Cr₅O₆F₆ (C2/m) by r²SCAN+U -> total magnetic moment per atom 0.7 μ_B/atom
Ni₃F₈ (P2) by r²SCAN+U -> cell volume per atom 11 Å3/atom
Sn₂FeZr₅ (I4/mcm) by r2SCAN meta-GGA -> highest magnetic moment on any atom 2.60 Bohr magnetons, μ_0M_s 0.08 T, abs((N_↑ − N_↓)/(N_↑ + N_↓)) at E_F 29 %, energy of the lowest non-ferromagnetic order relative to the ferromagnetic state 17 meV per magnetic atom
CaKF₃ (R3̄c) by r²SCAN0 -> calculated lowest direct bandgap 10.12 eV, crystal density 2.73 g/cm^3 [measured: CaKF3 (Pnma): band gap 10.86 eV, density 2.67 g/cm³ (single crystal, laser host, lightly Yb-doped)]
ZnMg₂P₂ (P3̄m1) by HSE06 hybrid DFT -> calculated energy gap 1.4 eV
Sn₂Ca₂Si₃O₁₂ (I4₁/acd), compare: mixture by DFT (PBEsol) -> V_PBEsol 11.90 Å3/atom, PBEsol formation enthalpy ΔH_f at 0 K -2.587 eV atom⁻¹
Rh₇Li₄As₆ (Im3̄m) by DFT (PBE) -> total magnetic moment per atom 0.0 μ_B/atom
PdRhNi₂Mn₄ (I4/mmm) by r2SCAN meta-GGA -> total magnetic moment per atom 0.0 μ_B/atom
CuNiMn₂Sb₂ (P4̄m2) by DFT (PBE) -> enthalpy of formation 0.0 eV atom⁻¹
CuFeF5 (P-1) by r2SCAN meta-GGA -> cell volume per atom 12 Å3/atom
Be₂ZnN₂ (P3̄m1) by HSE06 hybrid DFT -> enthalpy of formation -0.6 eV atom⁻¹
OsFe₃Y₂ (R3̄m) by DFT (PBE) -> enthalpy of formation -0.2 eV atom⁻¹
SrRa₂Te₆ (I422) by HSE06 hybrid DFT -> calculated energy gap 1.2 eV
CaI₂ (Fd3̄m) by r²SCAN+rVV10 -> cell volume per atom 41 Å3/atom
ordered Hf₀.₇₅Zr₀.₂₅Cl (Pm) by r²SCAN+D4 -> enthalpy of formation -1.5 eV atom⁻¹
TiTeI (C2/m) by HSE06 hybrid DFT -> highest magnetic moment on any atom 0.93 Bohr magnetons, μ_0M_s 0.11 T, energy of the lowest non-ferromagnetic order relative to the ferromagnetic state 0.0 meV per magnetic atom